GW (G0W0 from r2SCAN) gives the Cs-Au-Bi compound Cs2Au2Bi [P-3m1] (start: r²SCAN) a calculated band gap E_g of 2.05 eV.
r2SCAN+U gives inverse spinel NiFe2O4 [Imma] a calculated band gap E_g of 1.17 eV.
Measurements on ReO3 (Pm-3m) find a band gap of 0 eV (metallic, no gap). DFT (PBE) predicts that rhenium trioxide [Fd-3m] has a calculated band gap E_g of 0.00 eV.
HSE06 hybrid DFT predicts that K3ZnPH2 [R3m] has a calculated band gap E_g of 2.06 eV.
DFT (PBE) gives Eu2(CN2)Cl2 [C2/m] a calculated band gap E_g of 0.82 eV.
r2SCAN+rVV10 predicts that NH4WCl4 [C2] has a calculated band gap E_g of 1.79 eV.
r2SCAN+rVV10 gives CsPbInSe3 [Cmcm] a calculated band gap E_g of 1.14 eV.
HSEsol gives Ag2TeSe2S [Cc] a calculated band gap E_g of 1.78 eV.
In experiments on SbSBr (Pnma), the optical gap is 2.22 eV (optical absorption). HSE06 hybrid DFT gives antimony sulfobromide [Pnma] a calculated band gap E_g of 2.35 eV.
HSE06 hybrid DFT gives TlCaI3 [Cmcm] a calculated band gap E_g of 4.09 eV.
r2SCAN+rVV10 gives LiSr2AuP2 [Pmma] a calculated band gap E_g of 0.39 eV.
HSE06 hybrid DFT predicts that Cs2SiN2 [C2/m] has a calculated band gap E_g of 1.91 eV.
In experiments on MoRe (phase not stated), the band gap is 0 eV (a metal, no gap). DFT (PBE) gives the Mo-Re compound MoRe [Pm-3m] a calculated band gap E_g of 0.00 eV.
HSE06 hybrid DFT predicts that BaBiTeS2 [P21/c] has a calculated band gap E_g of 0.00 eV.
When CdSnO3 (R-3) is measured, the band gap is 3.07 eV (ilmenite). r2SCAN meta-GGA predicts that ilmenite cadmium metastannate has a calculated band gap E_g of 1.80 eV.
HSEsol predicts that Na2ZnSiTe4 [I-4] has a calculated band gap E_g of 2.39 eV.